First-principles data

Rb2FeCrF6 in I4/mmm by r2SCAN+U shifted to the HSE06 gap → onset of direct absorption at 1 per μm 5.16 eV, calculated onset above band gap 1.04 eV, onset of direct absorption at 10 per μm 5.36 eV, direct absorption at 589 nm 0.00 per μm, efficiency of an ideal solar cell 0.5 μm thick by direct absorption 0.0 %
Ag₂PbSiF₈ in No. 10 by r2SCAN shifted to the HSE06 gap → onset of direct absorption at 1 per μm 4.38 eV, calculated onset above band gap 0.59 eV, onset of direct absorption at 10 per μm 6.30 eV, direct absorption at 589 nm 0.00 per μm, efficiency of an ideal solar cell 0.5 μm thick by direct absorption 0.0 %
(CS₂)(S₁₂) in No. 166 by r2SCAN+rVV10 shifted to the HSE06 gap → onset of direct absorption at 1 per μm 3.50 eV, calculated onset above band gap 0.16 eV, onset of direct absorption at 10 per μm 3.55 eV, direct absorption at 589 nm 0.00 per μm, efficiency of an ideal solar cell 0.5 μm thick by direct absorption 1.2 %
Cs₃Pr₂NdSe₆ in No. 12 by r2SCAN+rVV10 shifted to the HSE06 gap (remark: 4f levels left out) → onset of direct absorption at 1 per μm 3.07 eV, calculated onset above band gap 0.50 eV, onset of direct absorption at 10 per μm 3.20 eV, direct absorption at 589 nm 0.00 per μm, efficiency of an ideal solar cell 0.5 μm thick by direct absorption 3.1 %
CsBiO₂ in No. 15 by r2SCAN shifted to the HSE06 gap → onset of direct absorption at 1 per μm 3.73 eV, calculated onset above band gap 0.34 eV, onset of direct absorption at 10 per μm 4.20 eV, direct absorption at 589 nm 0.00 per μm, efficiency of an ideal solar cell 0.5 μm thick by direct absorption 0.9 %
KTl₂Zn₂F₇ in No. 139 by r2SCAN shifted to the HSE06 gap → onset of direct absorption at 1 per μm 5.10 eV, calculated onset above band gap 0.00 eV, onset of direct absorption at 10 per μm 5.13 eV, direct absorption at 589 nm 0.00 per μm, efficiency of an ideal solar cell 0.5 μm thick by direct absorption 0.0 %
BaCuO₂Cl in No. 63 by r2SCAN shifted to the HSE06 gap → onset of direct absorption at 1 per μm 3.40 eV, calculated onset above band gap 0.50 eV, onset of direct absorption at 10 per μm 4.28 eV, direct absorption at 589 nm 0.00 per μm, efficiency of an ideal solar cell 0.5 μm thick by direct absorption 1.0 %
LiReO2F4 in P-421m by r2SCAN+rVV10 shifted to the HSE06 gap → onset of direct absorption at 1 per μm 5.01 eV, calculated onset above band gap 0.00 eV, onset of direct absorption at 10 per μm 5.89 eV, direct absorption at 589 nm 0.00 per μm, efficiency of an ideal solar cell 0.5 μm thick by direct absorption 0.0 %
CaTi₂F₁₀ in No. 5 by r2SCAN shifted to the HSE06 gap → onset of direct absorption at 1 per μm 6.99 eV, calculated onset above band gap 0.45 eV, onset of direct absorption at 10 per μm 7.12 eV, direct absorption at 589 nm 0.00 per μm, efficiency of an ideal solar cell 0.5 μm thick by direct absorption 0.0 %
KTlB₂Br₈ in No. 148 by r2SCAN+rVV10 shifted to the HSE06 gap → onset of direct absorption at 1 per μm 5.64 eV, calculated onset above band gap 0.06 eV, onset of direct absorption at 10 per μm 5.70 eV, direct absorption at 589 nm 0.00 per μm, efficiency of an ideal solar cell 0.5 μm thick by direct absorption 0.0 %
KNaNdNbO5 in P4/nmm by r2SCAN shifted to the HSE06 gap (remark: 4f levels left out) → onset of direct absorption at 1 per μm 5.69 eV, calculated onset above band gap 0.82 eV, onset of direct absorption at 10 per μm 5.81 eV, direct absorption at 589 nm 0.00 per μm, efficiency of an ideal solar cell 0.5 μm thick by direct absorption 0.0 %
La₃AmZr₄O₁₄ in No. 166 by r2SCAN shifted to the HSE06 gap → onset of direct absorption at 1 per μm 3.55 eV, calculated onset above band gap 0.06 eV, onset of direct absorption at 10 per μm 6.42 eV, direct absorption at 589 nm 0.00 per μm, efficiency of an ideal solar cell 0.5 μm thick by direct absorption 0.4 %